According to r2SCAN, Mg on Hf's site next to Ta on Hf's site in HfO2 [Pca21] (remark: some electrons of Mg_Hf–Ta_Hf(-5) may be the host's own; Mg_Hf–Ta_Hf(-5) may not be converged) has a metastable ε(-4/-5) − Ev of 4.65 eV.